Simulation summary

compound & system & functional & remark & result \\
\hline
anatase TiO2 with 1 Ti replaced by Ge in a supercell of 16 formula units & P-4m2, cell relaxed at zero pressure, axes as in ideal anatase with a ≤ b & PBEsol on r²SCAN+rVV10 geometries & not checked against measurements & ⟨Z*_aa⟩ of O -3.17 e; average Born effective charge of O along the b axis -3.17 e; mean Born effective charge Z*_cc of O -2.80 e \\
rutile TiO2 with 1 Al for Ti and 1 interstitial H in 8 formula units & lowest arrangement found, (110) film clamped to the lattice of RuO2, space group P1, the ideal rutile cell's axes a ≤ b & PBEsol on r²SCAN+rVV10 geometries & not checked against measurements & ⟨Z*_aa⟩ of O -2.84 e; average Born effective charge of O along the b axis -2.89 e; mean Born effective charge Z*_cc of O -3.13 e; ⟨Z*_aa⟩ of H 0.72 e; average Born effective charge of H along the b axis 0.59 e; mean Born effective charge Z*_cc of H 0.46 e \\
(110)-stacked superlattice of MgO and CaO, both in the sodium chloride structure & 2 and 2 cation planes in turn, stress-free, space group Pmmn, pseudocubic axes a ≤ b & PBEsol on r²SCAN+rVV10 geometries & not checked against measurements & ⟨Z*_aa⟩ of O -2.19 e; average Born effective charge of O along the b axis -2.19 e; mean Born effective charge Z*_cc of O -2.23 e \\
anatase-type TiO2 containing 1 oxygen vacancy and 2 Ti-site Dy for every 8 formula units & minimum-energy configuration among those examined, symmetry P1, at zero applied stress, ideal anatase axes ordered a ≤ b & PBEsol on r²SCAN+rVV10 geometries & not checked against measurements; the anatase cell is probably only metastable; the anatase cell is partly reconstructed & ⟨Z*_aa⟩ of O -2.61 e; average Born effective charge of O along the b axis -2.47 e; mean Born effective charge Z*_cc of O -2.62 e \\
perovskite BaTiO3 & (001) film at -3% biaxial strain, space group P4mm, pseudocubic axes a ≤ b & PBEsol on r²SCAN+rVV10 geometries & not checked against measurements & ⟨Z*_aa⟩ of O -3.23 e; average Born effective charge of O along the b axis -3.23 e; mean Born effective charge Z*_cc of O -2.57 e \\
perovskite CaTiO3 with 2 N substituting for O and 1 O vacancy per 8 formula units & minimum-energy configuration among those sampled, fully optimized, P1 symmetry, a ≤ b ≤ c in pseudocubic notation & PBEsol on r²SCAN+rVV10 geometries & not checked against measurements & ⟨Z*_aa⟩ of O -3.19 e; average Born effective charge of O along the b axis -3.06 e; mean Born effective charge Z*_cc of O -2.90 e; ⟨Z*_aa⟩ of N -1.95 e; average Born effective charge of N along the b axis -3.77 e; mean Born effective charge Z*_cc of N -3.74 e \\
anatase TiO2 with 1 Ti replaced by Zr in a supercell of 8 formula units & (001) film at -2% biaxial strain, space group P1, the ideal anatase cell's axes a ≤ b & PBEsol on r²SCAN+rVV10 geometries & not checked against measurements & ⟨Z*_aa⟩ of O -3.21 e; average Born effective charge of O along the b axis -3.21 e; mean Born effective charge Z*_cc of O -2.72 e \\
(001)-oriented SrTiO3/LaAlO3 perovskite superlattice & period of 2 + 2 cation planes, relaxed to zero stress, P4bm symmetry, axes a_pc ≤ b_pc & PBEsol on r²SCAN+rVV10 geometries & not checked against measurements & ⟨Z*_aa⟩ of O -2.80 e; average Born effective charge of O along the b axis -2.80 e; mean Born effective charge Z*_cc of O -2.65 e \\
SrZrO3 perovskite & P21/m phase, (001) film, biaxial strain of -2%, a ≤ b in pseudocubic notation & PBEsol on r²SCAN+rVV10 geometries & not checked against measurements & ⟨Z*_aa⟩ of O -2.82 e; average Born effective charge of O along the b axis -2.81 e; mean Born effective charge Z*_cc of O -2.79 e \\
rutile TiO2 with 2 La_Ti and 1 V_O per 8-f.u. cell & lowest-energy site configuration examined, film of (110) orientation biaxially strained to 0%, P1 space group, axes as in ideal rutile with b ≥ a & PBEsol on r²SCAN+rVV10 geometries & not checked against measurements; the rutile cell is partly reconstructed; for one orientation of the dopants & ⟨Z*_aa⟩ of O -2.44 e; average Born effective charge of O along the b axis -2.51 e; mean Born effective charge Z*_cc of O -2.83 e \\
rutile TiO2 with 2 Y_Ti and 1 V_O per 16-f.u. cell & stress-free P1 cell, most stable atomic arrangement found, axes from the ideal rutile unit cell (a ≤ b) & PBEsol on r²SCAN+rVV10 geometries & not checked against measurements; the rutile cell is partly reconstructed; the rutile cell can't hold a distortion that may lower it & ⟨Z*_aa⟩ of O -2.81 e; average Born effective charge of O along the b axis -2.79 e; mean Born effective charge Z*_cc of O -3.31 e \\
rutile TiO2 with 2 Al_Ti and 1 V_O per 8-f.u. cell & lowest-energy arrangement considered, (101) film with in-plane lattice parameters fixed to those of MoO2, SG P1, axes as in ideal rutile & PBEsol on r²SCAN+rVV10 geometries & not checked against measurements & ⟨Z*_aa⟩ of O -2.25 e; average Born effective charge of O along the b axis -2.38 e; mean Born effective charge Z*_cc of O -2.98 e \\
CaZrO3 perovskite & P21/c phase, (111) film, biaxial strain of +2%, a ≤ b ≤ c in pseudocubic notation & PBEsol on r²SCAN+rVV10 geometries & not checked against measurements & ⟨Z*_aa⟩ of O -2.77 e; average Born effective charge of O along the b axis -2.77 e; mean Born effective charge Z*_cc of O -2.70 e \\
Al-doped rutile TiO2 with 1 Al replacing Ti and 1 interstitial H per 8 formula units & lowest-energy site configuration examined, film of (110) orientation biaxially strained to 0%, P1 space group, axes as in ideal rutile with b ≥ a & PBEsol on r²SCAN+rVV10 geometries & not checked against measurements & ⟨Z*_aa⟩ of O -2.77 e; average Born effective charge of O along the b axis -2.84 e; mean Born effective charge Z*_cc of O -3.30 e; ⟨Z*_aa⟩ of H 0.76 e; average Born effective charge of H along the b axis 0.59 e; mean Born effective charge Z*_cc of H 0.46 e \\
rutile-based superlattice of TiO2 and SnO2 layered parallel to the (110) plane & repeat unit of 1 then 1 cation planes, zero applied stress, Pm symmetry, ideal rutile parent-cell axes, a ≤ b & PBEsol on r²SCAN+rVV10 geometries & not checked against measurements & ⟨Z*_aa⟩ of O -2.38 e; average Born effective charge of O along the b axis -2.38 e; mean Born effective charge Z*_cc of O -2.89 e \\
rutile TiO2 with 1 Ge for Ti in 8 formula units & (110) film clamped to the lattice of SnO2, space group P1, the ideal rutile cell's axes a ≤ b & PBEsol on r²SCAN+rVV10 geometries & not checked against measurements; for one orientation of the dopants & ⟨Z*_aa⟩ of O -2.72 e; average Born effective charge of O along the b axis -2.74 e; mean Born effective charge Z*_cc of O -3.01 e \\
anatase TiO2 with 1 Sc for Ti and 1 F for O in 16 formula units & lowest arrangement found, stress-free, space group Pmm2, the ideal anatase cell's axes a ≤ b & PBEsol on r²SCAN+rVV10 geometries & not checked against measurements & ⟨Z*_aa⟩ of O -3.08 e; average Born effective charge of O along the b axis -3.28 e; mean Born effective charge Z*_cc of O -2.82 e; ⟨Z*_aa⟩ of F -3.12 e; average Born effective charge of F along the b axis -0.81 e; mean Born effective charge Z*_cc of F -1.25 e \\
Be-doped rock-salt MgO (6 Be replacing Mg in 16 formula units) & minimum-energy configuration among those sampled, fully optimized, P1 symmetry, a ≤ b ≤ c in pseudocubic notation & PBEsol on r²SCAN+rVV10 geometries & not checked against measurements; the rock-salt cell is probably only metastable; the rock-salt cell is far from its ideal form & ⟨Z*_aa⟩ of O -1.83 e; average Born effective charge of O along the b axis -1.83 e; mean Born effective charge Z*_cc of O -1.95 e \\
Ruddlesden–Popper (RP) compound Sr4Ti3O10 & (001) film at -1% biaxial strain, space group Cmce, the ideal Ruddlesden-Popper cell's axes a ≤ b & PBEsol on r²SCAN+rVV10 geometries & not checked against measurements & ⟨Z*_aa⟩ of O -3.16 e; average Born effective charge of O along the b axis -3.16 e; mean Born effective charge Z*_cc of O -2.88 e \\
perovskite SrTiO3 with 2 N substituting for O and 1 O vacancy per 8 formula units & unstressed, most stable arrangement identified, Pm space group, pseudo-cubic notation with a ≤ b ≤ c & PBEsol on r²SCAN+rVV10 geometries & not checked against measurements & ⟨Z*_aa⟩ of O -3.33 e; average Born effective charge of O along the b axis -3.02 e; mean Born effective charge Z*_cc of O -3.15 e; ⟨Z*_aa⟩ of N -2.00 e; average Born effective charge of N along the b axis -4.09 e; mean Born effective charge Z*_cc of N -3.91 e \\
LaScO3 perovskite & Pnma structure fully optimized at 0 GPa, pseudocubic axes chosen so that a ≤ b ≤ c & PBEsol on r²SCAN+rVV10 geometries & not checked against measurements & ⟨Z*_aa⟩ of O -2.67 e; average Born effective charge of O along the b axis -2.80 e; mean Born effective charge Z*_cc of O -2.80 e \\
rutile-based superlattice of TiO2 and ZrO2 layered parallel to the (100) plane & alternating 3 and 1 cation layers, zero stress, space group P2, axes of the ideal rutile cell & PBEsol on r²SCAN+rVV10 geometries & not checked against measurements & ⟨Z*_aa⟩ of O -3.02 e; average Born effective charge of O along the b axis -3.03 e; mean Born effective charge Z*_cc of O -3.40 e \\
anatase-type TiO2 containing 1 oxygen vacancy and 2 Ti-site In for every 16 formula units & lowest-energy config. found, stress = 0, SG Pm, ideal anatase axes a ≤ b & PBEsol on r²SCAN+rVV10 geometries & not checked against measurements & ⟨Z*_aa⟩ of O -2.92 e; average Born effective charge of O along the b axis -3.10 e; mean Born effective charge Z*_cc of O -2.71 e \\
SrTiO3 perovskite & (111) film clamped to the lattice of CaRuO3, space group P-1, pseudocubic axes a ≤ b ≤ c & PBEsol on r²SCAN+rVV10 geometries & not checked against measurements & ⟨Z*_aa⟩ of O -3.26 e; average Born effective charge of O along the b axis -3.27 e; mean Born effective charge Z*_cc of O -3.27 e \\